non-crystalline InGaZnO4 formed by cooling at 270 kelvin per picosecond, Ga atom (bonded to 4 O; 3.08 Å from the defect) (the lower in coupling of 2 such) at an O vacancy holding two H (charge 0; as two H on metals; the missing O was bonded to 2 In and 2 Ga; nearest metals Ga at 1.8 Å, In at 2.1 Å, Ga at 2.4 Å, In at 2.5 Å and In at 3.6 Å) by LAK on r2SCAN geometries (remark: such values missed their lab check; a learned potential made the glass) -> nuclear quadrupole coupling constant C_Q of ⁷¹Ga 14.6 MHz